crystal; space group; method; result
YZrN2; R-3m; r2SCAN+rVV10; "density 6.61 g/cm^3; E_hull (compound itself excluded from the hull) -9 meV atom⁻¹; cohesive energy 7.03 eV per atom; density of states at the Fermi level 0.23 per eV per atom"
CaPt4In6; I-42m; r²SCAN; "density 10.26 g/cm^3; E_hull (compound itself excluded from the hull) 26 meV atom⁻¹; cohesive energy 4.24 eV per atom; density of states at the Fermi level 0.45 per eV per atom"
Sm3AlS6; Cmc2_1; BEEF-vdW; "density 4.55 g/cm^3; E_hull (compound itself excluded from the hull) -9 meV atom⁻¹"
Sc2GeTe4; I-42d; r2SCAN+rVV10; "density 5.40 g/cm^3; E_hull (compound itself excluded from the hull) 121 meV atom⁻¹; cohesive energy 4.14 eV per atom"